gas-phase ion-pair formation e⁻ + MgCp(SH) → MgCp⁺ + SH⁻ + e⁻
functional: CCSD(T)//ωB97X-D3(BJ)
remark: not checked against measurements
Eth (thermochemical, 0 K): 7.97 eV

process NI3(g) + e⁻ → NI2(g) + I⁺(g) + 2e⁻
functional: r²SCAN-D4//ωB97X-D3(BJ)
remark: not checked against measurements
Eth (thermochemical, 0 K): 11.11 eV

gas-phase dissociative ionization e⁻ + SiEt(NMe2) → SiEt + NMe2⁺ + 2 e⁻
functional: ωB97M-V//ωB97X-D3(BJ)
remark: not checked against measurements; a ground state's spin is unsure; the ion is taken intact, though it has a lower isomer
Eth (thermochemical, 0 K): 12.86 eV

dissociative electron attachment to gas-phase WCl2Br2 yielding WClBr2⁻ + Cl
functional: B2GP-PLYP-D3(BJ)//ωB97X-D3(BJ)
remark: not checked against measurements
Eth (thermochemical, 0 K): 2.08 eV